Computed values

compound; case; theory; remark; minimum bond distance r_min(Ga–C) [Å]; largest bond length d(Ga–C) [Å]; adsorbate–surface Ga–O bond length [Å]; perpendicular height above the outermost heavy atom of the adsorbate-free substrate [Å]
bare a-Al2O3; Ga atom (bonded to 2 C, and to O of the surface) of intact adsorbed GaMe3, coverage 0.90 per nm²; r2SCAN+rVV10; "one small patch, and a learned potential made the glass; partly dissociated, with a bond stretched by over 18%; at best metastable, as a reacted form is lower"; 1.94; 1.95; 1.91; 1.9